Calculated properties

1. Au2SiS3 (P-1): r2SCAN+rVV10 bulk modulus 17 GPa
2. Nb2O5 (Pnma): DFT (r2SCAN) bulk modulus 101 GPa
3. Sc6UO12 (R-3): DFT (r2SCAN) bulk modulus 169 GPa
4. Y3InS6 (Ia-3): DFT (r2SCAN) bulk modulus 69 GPa
5. MgCoCrO4 (Imma): DFT (r2SCAN) bulk modulus 200 GPa
6. Pd4B (C2/c): DFT (r2SCAN) bulk modulus 170 GPa
7. AgNi2CoO6 (C2/m): r2SCAN+U+rVV10 bulk modulus 110 GPa
8. Al3VO6 (Pna2_1): r2SCAN+U bulk modulus 210 GPa
9. Nb3N (Pnma): DFT (r2SCAN) bulk modulus 207 GPa
10. ScTi3Sn7SbO16 (C2/m): DFT (r2SCAN) bulk modulus 66 GPa
11. NaTaSe2 (P6_3/mmc): r2SCAN+rVV10 bulk modulus 75 GPa
12. Zr3NbO (Pm-3m): DFT (r2SCAN) bulk modulus 150 GPa
13. Ti9O4N7 (P-3m1): DFT (r2SCAN) bulk modulus 105 GPa
14. LiInHfZrS6 (C2/c): r2SCAN+rVV10 bulk modulus 55 GPa
15. LiCuF6 (R-3): r2SCAN+rVV10 bulk modulus 37 GPa
16. KNa2Ba2H5Br2 (I4/mmm): DFT (r2SCAN) bulk modulus 24 GPa
17. CsCl-type RuSi: DFT (r2SCAN) bulk modulus 281 GPa
18. AgMg3Pd(PO4)3 (C2/c): r2SCAN+rVV10 bulk modulus 132 GPa
19. Pa2GeO6 (Cc): r2SCAN+rVV10 bulk modulus 89 GPa
20. Tb2ScNi2 (R-3): DFT (r2SCAN) bulk modulus 68 GPa
21. Ba2Sr4AlSiO9F (I-4): DFT (r2SCAN) bulk modulus 96 GPa
22. HgBe7Te8 (C2): DFT (r2SCAN) bulk modulus 56 GPa
23. CuSi2N3 (Cmc2_1): r2SCAN+rVV10 bulk modulus 193 GPa
24. BaFe10Ge5 (P4/m): DFT (r2SCAN) bulk modulus 102 GPa
25. Ca2BN2H (Pnma): DFT (r2SCAN) bulk modulus 75 GPa
26. YRh3 (P63/mmc): DFT (r2SCAN) bulk modulus 181 GPa
27. MnPd15S16 (I-4): DFT (r2SCAN) bulk modulus 116 GPa
28. BaLuYSn2Se (Pmmn): DFT (LDA) bulk modulus 65 GPa
29. SrCaW2O8 (I-4): DFT (r2SCAN) bulk modulus 78 GPa
30. IrOs2O6 (Pnnm): DFT (r2SCAN) bulk modulus 295 GPa
31. Sn2O2Br (I4/mmm): r2SCAN+rVV10 bulk modulus 62 GPa
32. La3AlBr3 (I4132): r2SCAN+rVV10 bulk modulus 31 GPa